compound	system	method	remark	result
4H-SiC	Fe on the Si site (Fe_Si), 4H polytype, charge -1, spin 5/2, on the hexagonal site of Si, about C3v symmetry, nucleus: C with 4 Si at 1.87 to 1.89 Å, 4.77 Å from the atom with the most spin, mean of 6 alike	DD-PBE0 on HSE06 geometries	-	¹³C isotropic hyperfine parameter a_iso 1.89 MHz; b(¹³C) (where A∥ = a + 2b) 0.50 MHz; atomic spin population (Voronoi partitioning) 0.016 electrons
diamond (C)	Al on a lattice site (Al_C), charge +1, spin 1, about C3v symmetry, nucleus: C with 3 C at 1.51 Å and 1 Al at 1.76 Å, 2.93 Å from the atom with the most spin	hybrid DFT (HSE06)	probably depends on the cell's size	¹³C isotropic hyperfine parameter a_iso -2.92 MHz; b(¹³C) (where A∥ = a + 2b) -0.30 MHz; atomic spin population (Voronoi partitioning) 0.006 electrons; s-projected spin magnetization within the atom's PAW sphere -0.001 electrons; atomic p spin population ρ_p (PAW sphere) 0.005 electrons